{"formula": "LuGaO3", "sg": "P6_3cm, no. 185", "xc": "DD-RSH-CAM with spin-orbit coupling", "calculated E_g [eV]": 5.96}
{"formula": "BiCu8Ga7O16", "sg": "P1", "xc": "HSE06", "calculated E_g [eV]": 2.00}
{"formula": "BiTeBr (bismuth tellurobromide)", "sg": "P3m1, no. 156", "xc": "HSE06+D3", "calculated E_g [eV]": 1.59, "expt.": "optical gap = 0.55 eV (E parallel to c)"}
{"formula": "Sc4ZrN4", "sg": "R-3m, no. 166", "xc": "HSE06", "calculated E_g [eV]": 0.00}
{"formula": "wurtzite zinc sulfide", "sg": "P6_3mc, no. 186", "xc": "HSE06", "calculated E_g [eV]": 3.50, "expt.": "band gap = 3.91 eV (2H, 2 K, gap at Gamma)"}
{"formula": "CoCr2Se4", "sg": "C2/m", "xc": "HSE06", "calculated E_g [eV]": 1.27}
{"formula": "Ba2TmBiO6", "sg": "R-3, no. 148", "xc": "HSE06", "remark": "4f levels left out", "calculated E_g [eV]": 3.62}
{"formula": "MoBe8Sn4Si3As16", "sg": "I-4, no. 82", "xc": "HSEsol", "calculated E_g [eV]": 1.11}
{"formula": "BiAl2Se4", "sg": "P4/nnc", "xc": "HSEsol", "calculated E_g [eV]": 2.98}
{"formula": "GeSi2Se6", "sg": "Fdd2, no. 43", "case": "start: r²SCAN", "xc": "GW (G0W0@r2SCAN)", "calculated E_g [eV]": 3.34}
{"formula": "AuO", "sg": "P21/c", "xc": "HSE06", "calculated E_g [eV]": 0.96}
{"formula": "K2(NO2)(NO3)", "sg": "P1, no. 1", "xc": "HSE06", "calculated E_g [eV]": 4.23}